Simulation summary

B2NP (P3m1), (11-20) slab, 8.7 Å thin film by WC (remark: doubtful: it includes the strain energy of another functional's geometry) => surface energy 0.04 J/m²
HfTaC2 (P4/mmm), (110) surface, 9.0 Å film by GGA-PBE (remark: doubtful: it includes the strain energy of another functional's geometry) => surface energy 1.49 J/m²
Al3P2As (Pmn2_1), (100) slab, 5.9 Å thin film by r2SCAN+D3(BJ) (remark: doubtful: it includes the strain energy of another functional's geometry) => surface energy 1.16 J/m²
cubic Li2S, (111) slab, 6.6 Å thin film by MACE-MPA-0+D3(BJ) (machine-learned potential) => surface energy 0.64 J/m²
ordered In0.8Ga0.2P (Imm2), (100) slab, 6.1 Å thin film by PET-OMat-S (machine-learned potential) => surface energy 0.63 J/m²
Ru2CuAl (Pmn21), (100) surface, 6.5 Å film by GGA-PBEsol => surface energy 1.87 J/m²
epsilon-Ti2N (P42/mnm), (001) surface, 4.5 Å film by GGA-PBE (remark: doubtful: it includes the strain energy of another functional's geometry) => surface energy 2.66 J/m²
Fe (Fm-3m), (001) slab, 3.4 Å thin film by GGA-PBE (remark: doubtful: it includes the strain energy of another functional's geometry) => surface energy 3.64 J/m²; vs observed: Fe (Im-3m): mean surface energy = 2.1 J/m² (generally measured just below the melting point)